When CoCp(CO)2 adsorbed on β-Si3N4(0001) with 6.0 NH2 and 6.0 NH per nm² (not dissociated, surface concentration 0.67E14 cm-2) is calculated with RPBE-D3//r2SCAN+rVV10 (remark: not checked against measurements), the adsorption energy (negative if bound) is -0.58 eV.